With optB86b-vdW, we obtain for SrSnSe2 (P4/nmm) a cell volume per atom of 28.9 Å^3/atom.
Calculations on V4CoNi3Cu4 (Pm) with DFT (r2SCAN) yield a magnetic moment per atom of 0.00 Bohr magnetons per atom.
Calculations on Ba4Ga8Ge15(001) surface (I-42m) with DFT (r2SCAN) yield a surface energy per unit area of 0.94 J/m2.
With DFT (r2SCAN), we obtain for CsTa2O2 (I4/mmm) an E_f of -0.99 eV atom⁻¹.
With DFT (r2SCAN), we obtain for WAl12 (P3) a density of 4.14 g/cc, an energy above the convex hull of competing phases of 36 meV per atom, a crystal binding energy relative to isolated atoms of 3.98 eV atom⁻¹ and an electronic density of states at the Fermi level N(EF) of 0.33 per eV per atom. Experimentally, WAl12 (cubic, Im-3) has a density of 3.88 g/cm³.
Calculations on CaLuYO4 (Pnma) with DFT (r2SCAN) yield a shear modulus G of 74 GPa and a tensile modulus of 189 GPa.
Calculations on Eu3GaO(100) surface (Pm-3m) with DFT (r2SCAN) yield a surface energy per unit area of 0.64 J/m2.
With DFT (r2SCAN), we obtain for YFe2Ga2B (P4/mmm) an E_f of -0.39 eV atom⁻¹.